DFT results

## diamond-cubic Ge (Fd-3m), interstitial Cl
HSE06 results
distance between Cl and its nearest neighbor Ge in the +1 charge state: 2.24 angstrom